Calculated properties

crystal	symmetry	functional	result
monoclinic CrRu3Si4	P21	r²SCAN	density 7.53 g/cm³; cohesive energy 5.68 eV/atom; states at Fermi level 0.347 per eV per atom
monoclinic TiIr2O7	P2	r²SCAN+rVV10	energy of formation -1.57 eV per atom